Relaxed structures from a DFT study of Li on Zn's site next to N on Se's site in ZnSe (F-43m)

They can include metastable forms, forms that only their symmetry keeps from distorting, and reference structures, such as a clean host or a free molecule. Many lattices were held, and may come from another functional. Learned potentials proposed many of the starting structures, and made any amorphous part.

A supercell with the defect (1 Li, 1 N, 31 Se and 31 Zn atoms, charge -1, net moment 1 μB), relaxed in r2SCAN:
64
Lattice="0 11.333 0 -11.333 0 0 0 0 11.333" pbc="T T T"
Zn -11.298 0.036 0.039
Zn -2.863 2.834 0.004
Zn -8.5 8.47 0.004
Zn -2.849 8.484 0.004
Li -8.283 3.048 0.209
Zn -5.853 5.48 0.275
Se -9.87 1.462 1.394
Se -4.321 1.477 1.434
Se -1.416 4.248 1.417
Se -9.855 7.012 1.435
Se -4.278 7.055 1.422
Se -7.085 9.917 1.417
Se -1.418 9.915 1.418
N -6.86 4.473 1.639
Zn -5.863 3.092 2.64
Zn -8.24 5.471 2.641
Zn -8.527 0.036 2.815
Zn -2.862 0.039 2.815
Zn -11.296 2.807 2.814
Zn -2.833 5.663 2.836
Zn -11.295 8.471 2.816
Zn -5.669 8.5 2.836
Se -1.416 1.428 4.243
Se -7.06 1.482 4.179
Se -9.85 4.273 4.179
Se -4.286 4.252 4.214
Se -7.079 7.047 4.214
Se -1.405 7.083 4.244
Se -9.905 9.917 4.244
Se -4.249 9.929 4.244
Zn -5.684 0.038 5.636
Zn -8.499 2.834 5.643
Zn -2.85 2.837 5.648
Zn -11.295 5.649 5.636
Zn -8.495 8.483 5.648
Zn -11.327 0.006 5.667
Zn -5.672 5.661 5.671
Zn -2.834 8.499 5.665
Se -9.906 1.427 7.087
Se -4.251 1.429 7.077
Se -7.085 4.248 7.089
Se -1.423 4.26 7.073
Se -9.905 7.082 7.076
Se -4.251 7.082 7.085
Se -7.073 9.91 7.074
Se -1.414 9.919 7.083
Zn -8.462 0.029 8.536
Zn -2.836 0.007 8.506
Zn -5.688 2.804 8.537
Zn -11.304 2.872 8.537
Zn -8.53 5.645 8.536
Zn -2.871 5.646 8.54
Zn -11.326 8.497 8.506
Zn -5.687 8.462 8.54
Se -1.415 1.427 9.923
Se -1.421 7.082 9.918
Se -9.906 9.918 9.922
Se -4.251 9.912 9.918
Se -7.093 1.449 9.962
Se -9.884 4.24 9.962
Se -4.323 4.27 9.98
Se -7.064 7.011 9.981
Zn -5.684 0.019 11.314
Zn -11.313 5.649 11.315

A supercell with the defect (1 Li, 1 N, 31 Se and 31 Zn atoms, charge -1, net moment 1 μB), relaxed in HSE06:
64
Lattice="0 11.333 0 -11.333 0 0 0 0 11.333" pbc="T T T"
Zn -11.304 0.029 0.03
Zn -2.859 2.837 0
Zn -8.495 8.475 0
Zn -2.852 8.481 0.007
Li -8.352 2.981 0.214
Zn -5.841 5.492 0.256
Se -9.885 1.448 1.405
Se -4.318 1.478 1.426
Se -1.416 4.252 1.416
Se -9.855 7.014 1.425
Se -4.276 7.057 1.425
Se -7.082 9.917 1.416
Se -1.419 9.914 1.417
N -6.842 4.49 1.65
Zn -5.849 3.08 2.645
Zn -8.253 5.484 2.645
Zn -8.526 0.025 2.817
Zn -2.862 0.039 2.811
Zn -11.308 2.808 2.817
Zn -2.829 5.669 2.84
Zn -11.294 8.47 2.81
Zn -5.664 8.505 2.84
Se -1.423 1.429 4.248
Se -7.061 1.479 4.175
Se -9.853 4.273 4.174
Se -4.284 4.255 4.214
Se -7.079 7.05 4.214
Se -1.4 7.088 4.248
Se -9.904 9.909 4.248
Se -4.245 9.933 4.248
Zn -5.684 0.04 5.637
Zn -8.497 2.836 5.637
Zn -11.294 5.649 5.637
Zn -11.323 0.01 5.662
Zn -2.856 2.845 5.652
Zn -5.669 5.665 5.67
Zn -8.488 8.477 5.653
Zn -2.828 8.506 5.669
Se -9.903 1.429 7.082
Se -4.256 1.432 7.082
Se -7.084 4.249 7.086
Se -1.419 4.261 7.076
Se -9.902 7.077 7.082
Se -4.248 7.085 7.086
Se -7.073 9.914 7.077
Se -1.407 9.926 7.085
Zn -8.461 0.035 8.535
Zn -2.837 0.01 8.506
Zn -5.696 2.806 8.54
Zn -11.298 2.872 8.534
Zn -8.528 5.636 8.54
Zn -2.867 5.648 8.537
Zn -11.323 8.497 8.506
Zn -5.685 8.465 8.537
Se -1.413 1.43 9.919
Se -1.419 7.082 9.919
Se -9.904 9.92 9.919
Se -4.251 9.914 9.919
Se -7.108 1.46 9.972
Se -9.873 4.223 9.973
Se -4.321 4.272 9.976
Se -7.062 7.012 9.976
Zn -5.689 0.024 11.307
Zn -11.309 5.644 11.307

A supercell with the defect (1 Li, 1 N, 31 Se and 31 Zn atoms, charge -1, net moment 1 μB), relaxed in PBEsol:
64
Lattice="0 11.333 0 -11.333 0 0 0 0 11.333" pbc="T T T"
Zn -11.291 0.041 0.044
Zn -2.869 2.834 0.006
Zn -8.499 8.464 0.006
Zn -2.854 8.479 0.009
Li -8.142 3.192 0.349
Zn -5.893 5.44 0.32
Se -9.851 1.482 1.37
Se -4.325 1.481 1.438
Se -1.414 4.25 1.417
Se -9.852 7.008 1.439
Se -4.277 7.056 1.422
Se -7.083 9.919 1.417
Se -1.416 9.917 1.416
N -6.94 4.393 1.557
Zn -5.906 3.133 2.593
Zn -8.2 5.427 2.594
Zn -8.531 0.046 2.804
Zn -2.866 0.039 2.807
Zn -11.287 2.802 2.804
Zn -2.84 5.66 2.84
Zn -11.295 8.468 2.808
Zn -5.673 8.493 2.839
Se -1.414 1.429 4.239
Se -7.054 1.489 4.171
Se -4.288 4.246 4.215
Se -9.844 4.278 4.172
Se -7.087 7.044 4.215
Se -1.402 7.085 4.249
Se -9.904 9.92 4.239
Se -4.248 9.93 4.249
Zn -5.693 0.043 5.632
Zn -8.5 2.833 5.632
Zn -2.853 2.838 5.642
Zn -11.29 5.639 5.632
Zn -8.495 8.48 5.641
Zn -11.324 0.009 5.662
Zn -5.681 5.652 5.667
Zn -2.837 8.496 5.673
Se -9.904 1.429 7.087
Se -4.251 1.429 7.077
Se -7.089 4.243 7.096
Se -1.42 4.261 7.073
Se -9.904 7.082 7.077
Se -4.255 7.077 7.092
Se -7.073 9.913 7.072
Se -1.408 9.925 7.086
Zn -8.461 0.031 8.536
Zn -2.839 0.009 8.509
Zn -5.693 2.797 8.546
Zn -11.302 2.872 8.537
Zn -8.535 5.64 8.546
Zn -2.873 5.635 8.543
Zn -11.325 8.494 8.509
Zn -5.698 8.46 8.542
Se -1.412 1.429 9.925
Se -1.42 7.082 9.919
Se -9.904 9.92 9.925
Se -4.251 9.913 9.919
Se -7.112 1.459 9.971
Se -9.874 4.222 9.971
Se -4.326 4.273 9.986
Se -7.06 7.008 9.986
Zn -5.692 0.029 11.305
Zn -11.304 5.642 11.305

A supercell with the defect (1 Li, 1 N, 31 Se and 31 Zn atoms, charge -1, net moment 1 μB), relaxed in RPBE:
64
Lattice="0 11.333 0 -11.333 0 0 0 0 11.333" pbc="T T T"
Zn -11.276 0.056 0.048
Zn -2.868 2.833 0.007
Zn -8.5 8.465 0.008
Zn -2.849 8.485 0.011
Li -8.151 3.182 0.334
Zn -5.896 5.437 0.296
Se -9.817 1.515 1.346
Se -4.324 1.475 1.442
Se -1.413 4.25 1.417
Se -9.858 7.009 1.442
Se -4.283 7.05 1.407
Se -7.083 9.92 1.417
Se -1.407 9.926 1.415
N -6.957 4.376 1.539
Zn -5.912 3.103 2.585
Zn -8.23 5.422 2.586
Zn -2.861 0.037 2.811
Zn -8.532 0.054 2.797
Zn -11.278 2.801 2.796
Zn -2.845 5.66 2.837
Zn -11.296 8.471 2.812
Zn -5.673 8.489 2.837
Se -1.406 1.432 4.237
Se -7.052 1.485 4.174
Se -4.298 4.235 4.204
Se -9.848 4.281 4.174
Se -7.099 7.037 4.204
Se -1.409 7.084 4.248
Se -9.902 9.927 4.238
Se -4.248 9.926 4.247
Zn -5.691 0.041 5.634
Zn -8.5 2.833 5.635
Zn -2.853 2.84 5.641
Zn -11.293 5.641 5.635
Zn -8.493 8.481 5.642
Zn -11.322 0.012 5.667
Zn -5.686 5.648 5.659
Zn -2.839 8.495 5.675
Se -9.902 1.43 7.093
Se -4.253 1.432 7.083
Se -7.09 4.243 7.098
Se -1.417 4.256 7.08
Se -9.901 7.079 7.082
Se -4.26 7.073 7.086
Se -7.074 9.917 7.079
Se -1.409 9.925 7.085
Zn -8.454 0.041 8.549
Zn -2.836 0.01 8.51
Zn -11.291 2.878 8.55
Zn -2.874 5.635 8.541
Zn -11.323 8.497 8.509
Zn -5.698 8.46 8.542
Zn -5.7 2.795 8.554
Zn -8.538 5.634 8.554
Se -1.41 1.43 9.927
Se -1.418 7.081 9.917
Se -9.903 9.922 9.926
Se -4.252 9.916 9.918
Se -7.134 1.488 10.002
Se -9.844 4.199 10.003
Se -4.326 4.276 9.985
Se -7.057 7.008 9.985
Zn -5.696 0.034 11.302
Zn -11.3 5.637 11.302
